Calculated properties

compound; space group; case; functional; remark; result
Sc3Ag2Zn; P4/mmm; on the lattice of Sc3Ni2Zn; DFT (PBEsol); -; density of states within about 0.2 eV of the Fermi energy 0.822 states/eV per atom
LaY₂Cd; P4/mmm; -; DFT-LDA; -; "density of states within about 0.2 eV of the Fermi energy 1.282 states/eV per atom; mean magnitude of the group velocity on the Fermi surface 2.597 10⁵ m/s"
ScNb₂Si; P4/mmm; on the lattice of ScNb2Al; HSE06 hybrid DFT; -; density of states within about 0.2 eV of the Fermi energy 0.643 states/eV per atom
MoV₂C₂; R3̄m; -; AM05; -; density of states within about 0.2 eV of the Fermi energy 0.750 states/eV per atom
BaPd₂Au; R3̄m; -; SCAN; -; "density of states within about 0.2 eV of the Fermi energy 0.342 states/eV per atom; mean magnitude of the group velocity on the Fermi surface 8.284 10⁵ m/s"
TaPt₂SSe₅; P3m1; at 2 GPa; r2SCAN+D3(BJ); -; density of states within about 0.2 eV of the Fermi energy 0.272 states/eV per atom
Mo₂Ru₃Ni; P3m1; +1.5% shear strain between [11-20] and [1-100]; DFT-LDA; -; density of states within about 0.2 eV of the Fermi energy 1.062 states/eV per atom
Ba₂Ag₂AsBi; P6̄m2; -; DFT-LDA; -; density of states within about 0.2 eV of the Fermi energy 0.083 states/eV per atom
rutile molybdenum dioxide; -; +3.6% shear strain between [110] and [001]; vdW-DF; doubtful: the run may have ended in a false, metastable or unconverged electronic or spin state; "density of states within about 0.2 eV of the Fermi energy 1.315 states/eV per atom; maximum local spin moment 0.001 Bohr magnetons"
MoSi2-type Au2Al; I4/mmm; +1% biaxial strain in the (001) plane; r2SCAN meta-GGA; -; "density of states within about 0.2 eV of the Fermi energy 0.236 states/eV per atom; mean magnitude of the group velocity on the Fermi surface 12.03 10⁵ m/s; strain energy per atom 1.454 meV atom⁻¹; mean in-plane stress σ∥ (positive = tensile) 1.372 GPa"
YNi2Zn; R-3m; -; r2SCAN meta-GGA; -; "density of states within about 0.2 eV of the Fermi energy 0.566 states/eV per atom; mean magnitude of the group velocity on the Fermi surface 4.157 10⁵ m/s; polarization-averaged intraband plasma energy 4.796 eV; basal-plane Drude plasma energy ħω_p 5.395 eV; unscreened plasma frequency along c 3.287 eV; orientation-averaged ρλ product 11.21 10⁻¹⁶ Ω m²"
ScGeSe₃; Cmc2₁; +1% biaxial strain in the (010) plane, other dimensions held; HSE06 hybrid DFT; -; density of states within about 0.2 eV of the Fermi energy 0.193 states/eV per atom